Calculated properties

Calculations on an individual osmium adatom on the surface of monolayer 1T-PtSe2 with HSE06+D3(BJ)//r2SCAN+rVV10 (remark: the same calculation in r2SCAN+rVV10 missed its lab check on metal adatoms; the adatom is metastable, as it's lower once it enters or rearranges the surface; functionals disagree on its spin) yield an Eb of the adatom relative to the free atom (negative = bound) of -3.023 eV.

With RPBE, we obtain for Mn/Nb(110) (single adatom) (remark: the same calculation in r2SCAN+rVV10 missed its lab check on metal adatoms) an Eb of the adatom relative to the free atom (negative = bound) of -2.649 eV.

With RPBE, we obtain for the W monomer on Al(111) with a quarter of the first-layer atoms replaced by Cu (remark: the same calculation in r2SCAN+rVV10 missed its lab check on metal adatoms; the adatom is metastable, as it's lower once it enters or rearranges the surface; the added element's arrangement is assumed) an Eb of the adatom relative to the free atom (negative = bound) of -3.237 eV.

Calculations on a single W adatom on Pt(111) with a quarter monolayer of C with DFT (PBEsol) (remark: the same calculation in r2SCAN+rVV10 missed its lab check on metal adatoms; the added element's arrangement is assumed) yield an Eb of the adatom relative to the free atom (negative = bound) of -7.072 eV.

Calculations on Nb/Mo(211) (single adatom) with r2SCAN+rVV10 (remark: this method missed its lab check on metal adatoms; the slab's magnetism may be an artefact) yield an Eb of the adatom relative to the free atom (negative = bound) of -6.401 eV.

Calculations on an individual Nb atom on an uncovered RuAl(110) substrate with RPBE (remark: the same calculation in r2SCAN+rVV10 missed its lab check on metal adatoms) yield an Eb of the adatom relative to the free atom (negative = bound) of -5.874 eV.

With r2SCAN+rVV10, we obtain for Mg/Ag(100) (single adatom) (remark: this method missed its lab check on metal adatoms) an Eb of the adatom relative to the free atom (negative = bound) of -1.701 eV.

Calculations on a single In adatom on TiN(111), with a full layer of NH in the places of the next N with RPBE (remark: the same calculation in r2SCAN+rVV10 missed its lab check on metal adatoms; an idealized termination) yield an Eb of the adatom relative to the free atom (negative = bound) of -1.171 eV.

Calculations on an isolated Mg adatom on Cl-terminated Si(100)-(2×1) (one Cl per dimer atom) with DFT (PBEsol) (remark: the same calculation in r2SCAN+rVV10 missed its lab check on metal adatoms; the adatom is metastable, as it's lower once it enters or rearranges the surface) yield an Eb of the adatom relative to the free atom (negative = bound) of -1.425 eV.

With r2SCAN+rVV10, we obtain for an individual B atom on an uncovered TaC(100) substrate (remark: not checked against measurements) an Eb of the adatom relative to the free atom (negative = bound) of -4.872 eV.

Calculations on a single Mn adatom on Cu(111) under 1.5% of biaxial compression with r2SCAN+rVV10 (remark: this method missed its lab check on metal adatoms) yield an Eb of the adatom relative to the free atom (negative = bound) of -2.677 eV.

Calculations on S/Ir(100) (single adatom) with r2SCAN+rVV10 (remark: not checked against measurements) yield an Eb of the adatom relative to the free atom (negative = bound) of -6.249 eV.

Calculations on a single Au adatom on monolayer WSe2 under 3% of biaxial tension with rev-vdW-DF2 (remark: the same calculation in r2SCAN+rVV10 missed its lab check on metal adatoms) yield an Eb of the adatom relative to the free atom (negative = bound) of -0.883 eV.

With HSE06+D3(BJ)//r2SCAN+rVV10, we obtain for an individual Cl atom on an uncovered InAs(110) substrate (remark: not checked against measurements; the program warned about an electronic state) an Eb of the adatom relative to the free atom (negative = bound) of -2.244 eV.

Calculations on Cr/Hf(0001) (single adatom) with RPBE (remark: the same calculation in r2SCAN+rVV10 missed its lab check on metal adatoms; the slab's magnetism may be an artefact) yield an Eb of the adatom relative to the free atom (negative = bound) of -2.632 eV.

With r2SCAN+rVV10, we obtain for a single Sn adatom on bare CoSi2(111), ending in a Si-Co-Si trilayer (remark: this method missed its lab check on metal adatoms) an Eb of the adatom relative to the free atom (negative = bound) of -4.630 eV.